Computed values

The (3 2 0) surface of orthorhombic LiGaS₂ (lithium gallium sulfide) [Pca2₁, orthorhombic] was studied in DFT-r2SCAN, where its E_surf equals 0.58 J m⁻².

trigonal Cs₃AgI₂ [P3̄m1, trigonal] was studied in DFT-r2SCAN, where its enthalpy of formation equals -1.14 eV/atom.

Within DFT-PBEsol, the (0 0 1) orthorhombic Zr₂Ir₃Pt₃ surface [Pmmm, orthorhombic] is found to have an E_surf of 2.75 J m⁻².

triclinic Ga₂B [P1̄, triclinic] was studied in DFT-r2SCAN, where its mean atomic volume equals 16.1 Å³/atom.

In3C2 [P21/m] was studied in DFT-r2SCAN, where its density equals 6.19 g/cm^3, its cohesive energy per atom equals 4.47 eV/atom and its total DOS at the Fermi energy equals 0.28 per eV per atom.

Ba3SrCu2Se4 [I-42m] was studied in DFT-r2SCAN, where its mean atomic volume equals 31.1 Å³/atom.

orthorhombic GeSb₂Se₅ [Pbam, orthorhombic] was studied in r²SCAN+rVV10, where its density equals 5.94 g/cm^3, its energy relative to competing phases equals 148 meV per atom, its cohesive energy per atom equals 3.04 eV/atom and its total DOS at the Fermi energy equals 0.25 per eV per atom.

rhombohedral FeTi(BO₃)₂ [R3̄, rhombohedral] was studied in r²SCAN+U, where its enthalpy of formation equals -2.64 eV/atom.